Calculated properties

When GeSiO$_{4}$ (Cmmm, orthorhombic) is calculated with TPSS, the shear modulus (Hill average) is 166.2 GPa and the Young's modulus (Hill average) is 412.3 GPa.

We ran TPSS on RuFe$_{2}$Ni (P4/mmm, tetragonal) and found that its density of states within about 0.2 eV of the Fermi level is 1.531 states/eV per atom, its spin polarisation near the Fermi level is -23.71 % and its largest spin moment on one atom is 2.795 μB.

We ran PET-OMat-S (machine-learned potential) on NaLi2 (Fd-3m) (at 2.5 GPa) and found that its volume is 22.2 Å³ per atom.

When CdNi3O4 (Pm-3m) (-0.5% uniaxial strain along [111]) is calculated with DFT-PBEsol, the volume is 9.9 Å³ per atom.

When AuCu2SbO4 (P2/m) is calculated with DFT-PBEsol (remark: doubtful), the formation energy is -0.53 eV per atom.

When TaWO4 (Cmmm) (at 5 GPa) is calculated with DFT-r2SCAN (remark: doubtful), the density of states within about 0.2 eV of the Fermi level is 0.407 states/eV per atom.

We ran DFT (LDA) on ZrNiSn half-Heusler (-1% (001) biaxial strain) and found that its lowest optical phonon at the zone centre (negative if imaginary) is 200.7 cm⁻¹.

When anti-NiAs-type NbN (+2.4% uniaxial strain parallel to [0001]) is calculated with DFT-r2SCAN, the lowest optical phonon at the zone centre (negative if imaginary) is 173.2 cm⁻¹.